{"compound": "Sc₂(SeO₃)₃", "space_group": "P6₃/m, no. 176", "method": "DFT-r2SCAN", "modulus of rigidity [GPa]": 13, "modulus of elasticity [GPa]": 31}